According to DFT-PBEsol, a freestanding sheet of NiTiCl6 (#146) (1 layer thick) has a calculated energy gap of 1.26 eV.

According to DFT (LDA), a (010) slab of CuAuTe (#63) (8.9 Å slab) has a calculated energy gap of 0.00 eV.